Nb2InC (space group R3m) by HSE06 (remark: without LO-TO splitting) → highest optical phonon frequency at Γ 645 1/cm
CuAl5 (space group Pmmm) by PBEsol (remark: without LO-TO splitting) → highest optical phonon frequency at Γ 333 1/cm